Calculated properties

crystal, space group, method, remark, energy of mixing from NiLi6 and PtLi6 in the R-3m structure [meV/atom]
monoclinic NiPtLi12, "P2/m, #10", r2SCAN meta-GGA, doubtful: it includes the strain energy of another functional's geometry, 0.421